Simulation summary

Compound	Symmetry	Functional	Remark	Formation energy [eV per atom]
Cs3SbTe3	R3m, no. 160	DFT (r2SCAN)	-	-0.96
Rh2Fe3	I4/mmm, no. 139	WC	doubtful: it includes the strain energy of another functional's geometry	-0.02